ScNi2Si3 (I4/mmm); DFT-PBEsol; bulk modulus B0 151 GPa
MnNbOF5·4H2O (#4); r2SCAN+U+rVV10; bulk modulus B0 20 GPa
Ti2V2C3 (#166); DFT-r2SCAN; bulk modulus B0 241 GPa
MnCr2O8 (P-3); r2SCAN+rVV10; bulk modulus B0 31 GPa